DFT results

Calculations on a Gd substitutional on Si in alpha-quartz SiO₂ (No. 154) (in the growth that favours it most, with chemical potentials relative to the elements of -8.32 eV for Gd and -6.86 eV for Si) with r2SCAN with HSE06 band edges (remark: not converged with the cell's size; the guest's 4f shell is frozen; not checked against measurements) yield an E_f(q = +1, EF = E_VBM) of 3.26 eV, an E_f(q = -1, EF = E_VBM) of 6.63 eV and an energy of defect formation with the Fermi level at the gap centre of 2.73 eV.
With r2SCAN with HSE06 band edges, we obtain for La on Hf's site in HfZrO4 (P21) (an ordered alloy, in the growth that favours it most, with chemical potentials relative to the elements of -8.08 eV for La and -9.21 eV for Hf) (remark: not checked against measurements) an E_f(q = +1, EF = E_VBM) of 1.90 eV, an E_f(q = -1, EF = E_VBM) of 3.63 eV and an energy of defect formation with the Fermi level at the gap centre of 0.77 eV.
With r2SCAN with HSE06 band edges, we obtain for Fe on C's site in 3C-SiC (F-43m) (in the growth that favours it most, with chemical potentials relative to the elements of -0.17 eV for Fe and -0.22 eV for C) (remark: an unsure finite-size correction; not checked against measurements) an E_f(q = +3, EF = E_VBM) of 2.33 eV.
With r2SCAN+rVV10 with HSE06 band edges + a hydrogenic model with r2SCAN's band mass, we obtain for Sb on S's site in 2H-WS2 (P63/mmc) (in the growth that favours it most, with chemical potentials relative to the elements of 0 eV for Sb and -1.37 eV for S) (remark: not converged with the cell's size; not checked against measurements) an E_f(q = 0, EF = E_VBM) of 1.69 eV.
With r2SCAN with HSE06 band edges, we obtain for As at an interstitial site in beta-Si₃N₄ (in the growth that favours it most, with chemical potentials relative to the elements of 0 eV for As) (remark: a lower state may be missing; not checked against measurements) an E_f(q = +2, EF = E_VBM) of 1.64 eV, an E_f(q = +1, EF = E_VBM) of 3.44 eV, an E_f(q = 0, EF = E_VBM) of 6.31 eV, an E_f(q = -1, EF = E_VBM) of 9.66 eV, an E_f(q = -2, EF = E_VBM) of 14.15 eV and an E_f(q = -3, EF = E_VBM) of 18.51 eV.
With r2SCAN with HSE06 band edges, we obtain for Mg at an interstitial site in N2 O1 Si2 (No. 36) (in the growth that favours it most, with chemical potentials relative to the elements of -1.45 eV for Mg) (remark: a lower state may be missing; not checked against measurements) an E_f(q = +1, EF = E_VBM) of 0.83 eV and an E_f(q = 0, EF = E_VBM) of 4.61 eV.
Calculations on a Si substitutional on Ga in alpha-Ga₂O₃ (No. 167) (in the growth that favours it most, with chemical potentials relative to the elements of -2.39 eV for Si and -0.17 eV for Ga) with r2SCAN with HSE06 band edges (remark: not checked against measurements) yield an E_f(q = +1, EF = E_VBM) of -2.61 eV and an energy of defect formation with the Fermi level at the gap centre of -0.29 eV.
With r2SCAN with HSE06 band edges, we obtain for Mg at an interstitial site in α-AlF₃ (in the growth that favours it most, with chemical potentials relative to the elements of -1.19 eV for Mg) (remark: a lower state may be missing; the guest may have taken a host atom's site; not checked against measurements) an E_f(q = 0, EF = E_VBM) of 5.49 eV.